r²SCAN+SOC run on NbIrCu4 [F-43m] finished: ΔHf = -0.2 eV atom⁻¹
GGA-PBEsol run on Be1 Hg3 S4 [I-42m, no. 121], ε_biax = +0.5% in the (001) plane (remark: without LO-TO splitting) finished: highest phonon wavenumber at q = 0 (without LO–TO splitting) = 502 cm^-1
BEEF-vdW run on Mg1 O6 Sc2 Si1 [R-3, no. 148] finished: volume per atom = 10 Å³/atom
r²SCAN+rVV10 run on O3 Sn1 Ti1 [P2₁/m, no. 11], cell parameters taken from PbTiO₃ finished: theoretical minimum direct energy gap = 2.341 eV
HSE run on Se5 V2 [C2/c, no. 15] finished: max. atomic spin moment ms = 2.076 Bohr magnetons
GGA-PBEsol run on Ag1 Cu1 Pd2 Sn8 [I4/mmm, no. 139] finished: mean density of states in a window of roughly ±0.4 eV centred on EF = 0.418 states/eV per atom, maximum zone-centre phonon frequency ω_max of the modelled cell = 159.0 cm^-1, PdAgSn₄–PdCuSn₄ mixing energy (P4/mmm endmembers as reference) = 0.429 meV per atom
mBEEF run on ordered Na₂AgBr₀.₅Cl₂.₅ [Cmmm, no. 65] finished: hole effective mass (harmonic mean over directions) = 0.694 mₑ
GGA-PBEsol run on Co2 In3 Ti3 [P-62m, no. 189], cell parameters taken from Zr₃Co₂In₃ finished: lowest zone-centre optic mode frequency (negative when imaginary) = 42.23 cm^-1
r²SCAN+SOC run on TiTe2S [P21/m] (remark: doubtful: it includes the strain energy of another functional's geometry) finished: ΔHf = -0.7 eV atom⁻¹
r²SCAN+rVV10 run on In2 Ru1 [Fddd, no. 70] finished: mean density of states in a window of roughly ±0.2 eV centred on EF = 0.114 states/eV per atom
HSE12+SOC run on 9R-BaSiO₃, ε_biax = +1.2% in the (11-20) plane finished: theoretical band gap = 5.7 eV
GGA-PBEsol run on K3 Sb1 Te3 [R3m, no. 160] (remark: doubtful) finished: mean clamped-ion dielectric constant = 6.209, static refractive index n(0) averaged over directions = 2.492